r²SCAN gives VCrMn4Co6B6 (Pm, #6) a volume of 9.3 Å³ per atom.